DFT results

| Compound | Space group | Case | Theory | Remark | Result |
|---|---|---|---|---|---|
| ordered Zr0.25Ti0.75Si | Cmc2_1 | substitutional Ni impurity at the Si site (site 3 of 3), 1 in 16 | DFT (PBE) | - | mean density of states in a window of roughly ±0.4 eV centred on EF 0.512 states/eV per atom |
| CoNbSn | I-4m2 | under -1.5% of biaxial strain in the (001) plane | DFT (PBEsol) | - | unit cell dimension a 4.103 Å; cell parameter along the c axis 5.951 Å |
| MoSeTe3W | - | freestanding sheet | WC | - | calculated band gap 0.00 eV |
| Zn2SSe | R3m | P substituting for S, 25% P | DFT (PBEsol) | - | unit cell dimension a 3.891 Å; cell parameter along the c axis 19.02 Å; ⟨dNN⟩ (dopant site, 4-fold coordination) 2.302 Å; volumetric strain based on volume per atom -0.024 % |
| CSeZr2 | R-3m | (11-20) slab, 3.5 Å film | DFT (PBE) | doubtful: it includes the strain energy of another functional's geometry | surface energy 1.44 J/m2 |
| S3TeWZr | - | freestanding sheet | DFT (PBE) | doubtful | work function φ 5.24 eV |
| AgCuS | Cmcm | (010) surface, 3.4 Å film | DFT (PBE) | - | electron affinity 4.02 eV |
| ordered Mo0.75W0.25O2 | P-6m2 | - | PBE+D3(BJ) | - | enthalpy of formation -1.90 eV/atom |
| RbFe2As2 | I4/mmm | - | DFT (PBEsol) | - | mean density of states in a window of roughly ±0.4 eV centred on EF 0.779 states/eV per atom; spin polarization around the Fermi energy -55.58 %; largest atomic spin magnetic moment 0.829 Bohr magnetons |
| P4Ta | C2/c | - | MACE-MPA-0 (machine-learned potential) | - | G_Hill 52.02 GPa; Hill Young's modulus EH 136.1 GPa |
| BrClCsTl | P4mm | - | PET-OMAD-S (machine-learned potential) | - | atomic volume 39.2 Å³/atom |
| InGa4P5 | R3m | (11-20) surface, 5.9 Å film | DFT (PBEsol) | - | calculated band gap 0.38 eV |